DFT results

[DFT-r2SCAN] FeRhPdPt (I4̄m2, tetragonal): interband ε2 (3 eV) = 16, interband ε2 (5 eV) = 5.4
[DFT-r2SCAN] Fe₃Rh₂ (I4/mmm, tetragonal): interband ε2 (0.5 eV) = 22, interband ε2 (0.75 eV) = 31, interband ε2 (1 eV) = 20, interband ε2 (1.25 eV) = 21, interband ε2 (1.5 eV) = 25, interband ε2 (2 eV) = 25
[DFT-r2SCAN] Sr₃CaAl₈ (P3m1, trigonal): interband ε2 (3 eV) = 14, interband ε2 (5 eV) = 4.6
[DFT-r2SCAN] Sr2Ni2Sn2N (C2/m): interband ε2 (3 eV) = 7.6, interband ε2 (5 eV) = 5.2
[DFT-r2SCAN] LaSc2Zn9 (R-3m): interband ε2 (0.5 eV) = 93, interband ε2 (0.75 eV) = 53, interband ε2 (1 eV) = 33, interband ε2 (1.25 eV) = 24, interband ε2 (1.5 eV) = 19, interband ε2 (2 eV) = 17
[DFT-r2SCAN] Ba₂ZnIn₄Al₃ (P4̄m2, tetragonal): interband ε2 (0.5 eV) = 48, interband ε2 (0.75 eV) = 28, interband ε2 (1 eV) = 20, interband ε2 (1.25 eV) = 20, interband ε2 (1.5 eV) = 24, interband ε2 (2 eV) = 27
[DFT-r2SCAN] Ba₃Ag₄Ge₄ (Immm, orthorhombic): interband ε2 (3 eV) = 9.8, interband ε2 (5 eV) = 6.3
[DFT-r2SCAN] Y₅PdS₄ (C2/m, monoclinic): interband ε2 (0.5 eV) = 56, interband ε2 (0.75 eV) = 33, interband ε2 (1 eV) = 36, interband ε2 (1.25 eV) = 22, interband ε2 (1.5 eV) = 14, interband ε2 (2 eV) = 8.0
[r2SCAN+rVV10] LiMn₃Se₂S₄ (P3̄m1, trigonal): interband ε2 (3 eV) = 9.1, interband ε2 (5 eV) = 5.1
[DFT-r2SCAN] Hf2Rh2Ag (P4/mbm): interband ε2 (0.5 eV) = 80, interband ε2 (0.75 eV) = 48, interband ε2 (1 eV) = 35, interband ε2 (1.25 eV) = 23, interband ε2 (1.5 eV) = 17, interband ε2 (2 eV) = 15
[DFT-r2SCAN] PtCu₅Au₂ (I4/mmm, tetragonal): interband ε2 (0.5 eV) = 35, interband ε2 (0.75 eV) = 40, interband ε2 (1 eV) = 33, interband ε2 (1.25 eV) = 19, interband ε2 (1.5 eV) = 17, interband ε2 (2 eV) = 13
[DFT-r2SCAN] Ti₄CSb₂N (P3̄m1, trigonal): interband ε2 (0.5 eV) = 53, interband ε2 (0.75 eV) = 37, interband ε2 (1 eV) = 42, interband ε2 (1.25 eV) = 30, interband ε2 (1.5 eV) = 25, interband ε2 (2 eV) = 18